## Si<sub>2</sub>COS (Cc)
GGA-PBEsol results
shear modulus (Hill average): 52.54 GPa
Young's modulus (Hill average): 121.2 GPa
Poisson's ratio (Hill average): 0.154
longitudinal speed of sound in a polycrystal: 7.217 km/s
transverse speed of sound in a polycrystal: 4.617 km/s
elastic Debye temperature: 603.6 K

## Mo<sub>2</sub>SeTe<sub>3</sub> (P3m1)
rev-vdW-DF2 results
lattice constant a: 3.475 Å
lattice constant c: 13.79 Å

## fluorite-type CoSi2 (Fm-3m), (110) surface, 5.6 Å film
GGA-PBEsol results
mean distance to the nearest neighbour: 2.284 Å
distance between the film's outermost nuclei: 3.786 Å
shortest distance between two atoms: 2.270 Å

## PdTa<sub>2</sub>S<sub>3</sub>Se<sub>3</sub> (Cm), two-dimensional crystal, 2 layers
PBE+D3(BJ) results
cleavage energy: 0.55 J/m2

## Ge<sub>2</sub>Si<sub>3</sub> (C2/m), Mg<sub>Si</sub> (site 2 of 3), 1 in 18
GGA-PBE results
lattice constant a: 13.20 Å
lattice constant b: 3.959 Å
lattice constant c: 9.765 Å
mean distance from the doped site to its 4 nearest neighbours: 2.582 Å
change in volume per atom: 2.001 %

## GeHfO<sub>4</sub> (010) surface (P2<sub>1</sub>/m), 7.8 Å film
GGA-PBEsol results
ionization energy: 7.36 eV

## Al<sub>2</sub>CoCu (110) surface (P4/mmm), 4.0 Å film
LDA results
work function: 4.84 eV

## Co<sub>4</sub>SiGe<sub>3</sub> (R3), Sb<sub>Si</sub>, 1 in 4
GGA-PBE results
substitution energy: 1.84 eV

## Sn2SSe (P21/m), sheet, 1 layer
PBE+rVV10L results
cleavage energy: 0.47 J/m2

## Ag<sub>4</sub>Li<sub>3</sub>Zn (Im-3m)
PET-OMat-S (machine-learned potential) results
shear modulus (Hill average): 15.62 GPa
Young's modulus (Hill average): 42.78 GPa
highest zone-centre vibration of the computed cell: 343.5 cm⁻¹
energy of mixing from AgZn and AgLi in the Pm-3m structure: -36.72 meV/atom
Poisson's ratio (Hill average): 0.370

## LiAg (10-10) surface (P6<sub>3</sub>/mmc), 7.6 Å film
PW91 results
density of states within about 0.2 eV of the Fermi level: 0.296 states/eV per atom

## CrGaS<sub>2</sub>Br<sub>2</sub> (Pmm2), two-dimensional crystal, 2 layers
r²SCAN results
net magnetic moment: 0.50 μB/atom

## cubic aluminum antimonide (110) surface, 13.1 Å film
optB86b-vdW results
electron affinity: 4.33 eV
expt.: electron affinity 3.65 eV (single crystal, (110) face, photoelectric threshold minus gap)

## HfZrN<sub>2</sub> (P-3m1), vanadium substituting for hafnium, 1 in 8
rev-vdW-DF2 results
density of states within about 0.4 eV of the Fermi level: 0.307 states/eV per atom

## InAlSb2 (R3m), Ge substituting for Sb (next to 3 Al and 1 In), 1 in 14
GGA-PBEsol results
lattice constant a: 4.439 Å
lattice constant c: 22.01 Å
mean distance from the doped site to its 4 nearest neighbours: 2.528 Å
change in volume per atom: -1.744 %

## TaNb<sub>3</sub>N<sub>4</sub> (P-6m2), O<sub>N</sub> (next to 6 Nb), 6.25% O
GGA-PBEsol results
lattice constant a: 2.952 Å
lattice constant c: 11.09 Å
mean distance from the doped site to its 6 nearest neighbours: 2.225 Å
change in volume per atom: 0.238 %

## Cd<sub>3</sub>ZnSeSTe<sub>2</sub> (Cm)
PBE+D4 results
formation energy: -0.50 eV/atom

## Ga4Al2Sb3As3 (Cm), (010) surface, 12.5 Å film
GGA-PBE results
remark: doubtful: it includes the strain energy of another functional's geometry
surface energy: 0.53 J/m2

## BaCuCoAs<sub>2</sub> (I-4m2)
PET-OMat-S (machine-learned potential) results
bulk modulus: 58 GPa

## PbBiFeTiO<sub>6</sub> (Imm2)
mBJ results
net magnetic moment: 0.50 μB/atom

## rubidium auride (Pm-3m), Hg<sub>Au</sub>, 1 in 16
RPBE+D3 results
remark: doubtful: it includes the strain energy of another functional's geometry
substitution energy: -0.26 eV

## HfZrTiN<sub>3</sub> (P3m1), neutral Va<sub>Zr</sub>, 24-atom cell
r²SCAN results
mean outward shift of the defect site's first shell of neighbours: 0.062 Å
largest shift of a host atom: 0.128 Å

## MoNi (P4/mmm), (101) surface, 6.4 Å film
GGA-PBEsol results
mean distance to the nearest neighbour: 2.560 Å
distance between the film's outermost nuclei: 4.168 Å
shortest distance between two atoms: 2.554 Å

## PtPdSn<sub>8</sub> (100) surface (C222), 13.1 Å film
PET-OMat-S (machine-learned potential) results
surface energy: 0.63 J/m2